Simulation summary

formula	symmetry	system	method	result
MnAu2Ag6	#2	uniaxial strain ∥ [100]: -2%	r2SCAN	density of states within about 0.2 eV of the Fermi energy 0.306 states/eV per atom; spin polarization P close to the Fermi level -13.67 %; largest atomic spin magnetic moment 4.130 μB
niggliite (PtSn)	-	-	SCAN	density of states within about 0.2 eV of the Fermi energy 0.342 states/eV per atom; mean magnitude of the group velocity on the Fermi surface 10.33 10⁵ m/s